Formula	Symmetry	System	Functional	Remark	Formation energy [eV]
ScCu2InO4	P-3m1	neutral Sc-on-In antisite, under -1% of biaxial strain in the (0001) plane, 32-atom cell, from the pure elements	vdW-DF-cx	doubtful: it includes the strain energy of another functional's geometry	-5.15
Ge₇Si	#215	neutral H interstitial defect, 64-atom cell, Ge-rich	PBEsol	doubtful: it includes the strain energy of another functional's geometry	0.92
willemite-II trisilicon tetranitride	-	neutral native N interstitial, 28-atom cell, N-rich	r²SCAN	doubtful: it includes the strain energy of another functional's geometry	5.17
indium gallium aluminum oxide (InGaAl₂O₆)	#146	neutral Ga on the In site, 40-atom cell, from the pure elements	PET-OMat-S (machine-learned potential)	-	-0.73
MgPb₃Se₂Te₂	#166	neutral Pb vacancy (next to 6 Te), 32-atom cell, from the pure elements	SevenNet-0 (machine-learned potential)	-	0.91
Br₂Cl₃K₅	#12	neutral Br on the Cl site (site 2 of 2), 30-atom cell, from the pure elements	PBE	doubtful	0.31
scandium aluminum nitride (ScAlN₂)	#156	neutral N vacancy (next to 3 Al and 1 Sc), 36-atom cell, from the pure elements	PBEsol	-	4.81
scandium orthoaluminate (ScAlO₃)	#155	neutral O vacancy (next to 2 Al), 40-atom cell, from the pure elements	PBEsol	-	6.78